Formula & Symmetry & Case & Method & Remark & Defect formation energy [eV] \\
\hline
In2GaAs2Sb & Pmm2 & neutral As vacancy (site 3 of 4), 24-atom cell, from the pure elements & r²SCAN+rVV10 & - & 2.6 \\
NbTi3O8 & No. 71 & V_{O}[0] defect (site 2 of 3), 36-atom cell, from the pure elements & MACE-MPA-0 (machine-learned potential) & - & 5.1 \\
Sc3FeGa3Sn2 & No. 189 & Fe_{Sn}[0] defect, 27-atom cell, from the pure elements & r²SCAN+rVV10 & - & 2.0 \\
FePt2Ni5 & No. 65 & V_{Ni}[0] defect (site 3 of 3), 32-atom cell, from the pure elements & r²SCAN & doubtful: it includes the strain energy of another functional's geometry & 0.9 \\